r2SCAN gives orthorhombic Nb3C (Immm) an E_form of -0.30 eV/atom.
PET-OMat-S (machine-learned potential) predicts that Co4Ti3Al (Im-3m) has an E_form of -0.48 eV/atom.
PBEsol gives trigonal VMoAs2 (P-3m1) an E_form of -0.41 eV/atom.
r2SCAN gives triclinic CsSiSe3 (P-1) an E_form of -0.87 eV/atom.
rMS-RPBEl predicts that HfGa2 (P6/mmm) has an E_form of -0.38 eV/atom.
GAM predicts that rhombohedral In2Al2AsSb3 (R3m) has an E_form of 0.18 eV/atom.
LAK predicts that orthorhombic TiPtPd2 (Cmcm) (remark: doubtful: it includes the strain energy of another functional's geometry) has an E_form of -0.65 eV/atom.
BEEF-vdW predicts that trigonal LuMn2O6 (P-31m) has an E_form of -2.18 eV/atom.
r2SCAN predicts that trigonal InAl5P4Bi2 (P3m1) has an E_form of -0.33 eV/atom.
LDA gives Mg4IrCu3 (P4/mmm) an E_form of -0.15 eV/atom.
BEEF-vdW gives orthorhombic RuTiCN (Amm2) an E_form of -0.22 eV/atom.
r2SCAN+D3(BJ) predicts that orthorhombic Rb2CdO2 (Ibam) has an E_form of -1.27 eV/atom.
r2SCAN-L predicts that orthorhombic Pt2Pd2Mg (Immm) (remark: doubtful: it includes the strain energy of another functional's geometry) has an E_form of -0.39 eV/atom.
LDA gives trigonal Y2ZrRh3 (P-3m1) an E_form of -0.79 eV/atom.
r2SCAN+D3(BJ) gives tetragonal BaMnSi (P4/nmm) an E_form of -0.37 eV/atom.
BEEF-vdW predicts that Ca6Mg2CuAg3 (I4mm) has an E_form of -0.20 eV/atom.
r2SCAN+D3(BJ)-ATM gives NaLiSn2Br6 (R3) an E_form of -1.35 eV/atom.
PET-OMat-S (machine-learned potential) gives orthorhombic In3AlSbAs3 (Amm2) an E_form of -0.23 eV/atom.
PET-OMat-S (machine-learned potential) predicts that InGa4N5 (I-4m2) has an E_form of -0.38 eV/atom.
vdW-DF2 predicts that tetragonal Ru2SiP (P4/mmm) has an E_form of -0.04 eV/atom.
r2SCAN+SOC predicts that HfPd6Cd (P4/mmm) has an E_form of -0.62 eV/atom.
LDA predicts that hexagonal Cd2MnO3 (P63mc) (remark: not the ground state; doubtful: it includes the strain energy of another functional's geometry) has an E_form of -1.18 eV/atom.
PBEsol+D3(BJ) gives orthorhombic PbHgSTe (Pmm2) (remark: doubtful: it includes the strain energy of another functional's geometry) an E_form of -0.13 eV/atom.
PBEsol predicts that orthorhombic SrBiAs (Cmcm) has an E_form of -0.71 eV/atom.
PBEsol+SOC predicts that tetragonal ScTiAg (P4/nmm) (remark: doubtful: it includes the strain energy of another functional's geometry) has an E_form of -0.09 eV/atom.
PET-MAD-S 1.6 (machine-learned potential) predicts that tetragonal CuGa2AsS2 (I-4m2) has an E_form of -0.60 eV/atom.
r2SCAN+D3(BJ) predicts that RbNa2LaI6 (R3) (remark: doubtful: it includes the strain energy of another functional's geometry) has an E_form of -1.84 eV/atom.
RPA@r2SCAN predicts that Fe3TiSi2 (P-3m1) has an E_form of -0.51 eV/atom.
r2SCAN predicts that rhombohedral CdMg4S2Se3 (R3m) has an E_form of -1.38 eV/atom.
PBEsol gives monoclinic Sc4NbTe4 (C2/m) an E_form of -0.88 eV/atom.
LDA gives tetragonal Pt2CuZn (I4/mmm) (remark: doubtful: it includes the strain energy of another functional's geometry) an E_form of -0.40 eV/atom.
r2SCAN+rVV10 predicts that rhombohedral Sr3Mn2O8 (R-3m) has an E_form of -2.61 eV/atom.